{"compound": "monoclinic HfO2", "space_group": "P21/c", "system": "N on O's site, on the O site with 3 Hf neighbours at a mean 2.08 Å, net spin 1 μB at charge +2 and 0 μB at charge +1, in a metastable form at charge +1", "method": "HISS + one-dimensional multiphonon theory with HSE06 coupling", "remark": "it has rearranged away from the named sites; one charge is never the lowest (negative U); the host also self-traps holes; other routes probably dominate; depends on where the coupling is taken; such values missed their lab check badly, and real capture can be far faster", "direct multiphonon capture cross-section at 300 K (hole capture at charge +1) [cm²]": 3.1e-20}